Simulation summary

Mg3Al2O6 in R3m, on the lattice of Mg3Ga2O6 by r²SCAN -> mean NN distance 1.950 Å, first-shell ⟨d⟩ at the Al site 1.980 Å
monoclinic KAgCdS₂ in P2/c by optB88-vdW -> cell volume per atom 25.6 Å³ per atom
monoclinic ordered K₀.₄Na₀.₆H in C2/m by r2SCAN+SOC -> formation energy from the elements -0.27 eV atom⁻¹
orthorhombic PdPt₅Ag₂ in Immm by rMS-RPBEl -> computed E_gap 0.00 eV